Computed values

YbRh(CO3)2 [P-1]; r²SCAN; E$_{f}$: -1.7 eV atom⁻¹
YAgZn [P63/mmc]; r²SCAN; E$_{f}$: -0.3 eV atom⁻¹
Rh$_{3}$InSnS$_{2}$ [R$\bar{3}$m]; r²SCAN; E$_{f}$: -0.6 eV atom⁻¹
Sc$_{2}$HfVO$_{6}$ [R3]; r²SCAN+U; E$_{f}$: -3.5 eV atom⁻¹